DFT results

Compound	Symmetry	Theory	Formation energy from the elements [eV per atom]
Tl5AuBr8	I-4	r²SCAN+rVV10	-0.7
Rb3MgBr5	I4/mcm	r²SCAN+rVV10	-1.9
CICl2F3	Cmce, orthorhombic	r²SCAN+rVV10	-1.1
Ba(OH)Br·4H2O	P-1	r²SCAN+rVV10	-1.4
NbVAl2	I4/mmm, tetragonal	DFT (r2SCAN)	-0.3
Ir6In5B2	P-62m	DFT (r2SCAN)	-0.3
Hf4AuAlN2	P-6m2, hexagonal	DFT (r2SCAN)	-1.2
ScCuAu4Al2	R-3m, rhombohedral	DFT (r2SCAN)	-0.5
Ra3CdNb2O9	P-3m1, trigonal	DFT (r2SCAN)	-2.9
Sr2ZnPoO6	C2/m, monoclinic	DFT (r2SCAN)	-2.0
Fe4SnAs12	Im-3, cubic	DFT (r2SCAN)	0.0
Rb3K5Br8	R-3m	r²SCAN+rVV10	-2.0